crystal  space group  system  theory  remark  result
AuInSn  P4mm  at 4 GPa  r2SCAN meta-GGA  -  volume per atom 22 A^3/atom
WMn2B4  Immm  +3% biaxial strain in the (010) plane  DFT (PBEsol)  -  N(E) within ~0.2 eV of EF 0.349 states/eV per atom; spin polarization around the Fermi energy -27.75 %; highest spin magnetic moment among all atomic sites 1.757 μ_B; total energy per atom referenced to zero strain 28.05 meV atom⁻¹; mean in-plane stress (negative in compression) 17.42 GPa
C34H20F4O2  P-1  at 1.5 GPa  r2SCAN+rVV10  doubtful  conduction-band effective mass 2.16 m_e
Ni2Ag4Cu3Sn3  P3m1  -  PET-OMat-S (machine-learned potential)  -  E_f 0.1 eV per atom
Mn4AuAl5  P4/mmm  -  r2SCAN meta-GGA  doubtful  E_f -0.3 eV per atom
Ti2TaW5  P42/mmc  -  r2SCAN meta-GGA  -  ρ 15.40 g/cm³; average nearest-neighbour interatomic distance 2.752 Å; a-axis length 6.360 Å; c 6.378 Å; mean W-site bond distance (CN = 8) 2.756 Å
rhombohedral barium metatitanate  -  -  r2SCAN meta-GGA  -  relative energy E_rel (reference: Amm2 structure) -0.47 meV atom⁻¹
PbRhO3  P63/mmc  -  r2SCAN meta-GGA  doubtful: two programs disagree under PBEsol  refractive index at a wavelength of 193 nm 1.606
PtAgO2  P2/m  -  DFT (PBEsol)  -  incompressibility 143 GPa
Ti12Cu3Ni  I4/mmm  -  SCAN+rVV10  -  N(E) within ~0.4 eV of EF 1.027 states/eV per atom
Mn2IrO4  P2/m  -  DFT (PBEsol)  -  lowest optical-branch frequency at the BZ center (negative for an imaginary mode) 55.41 cm^-1
KSnH  P2_1/m  -  DFT (PBEsol)  -  incompressibility 16 GPa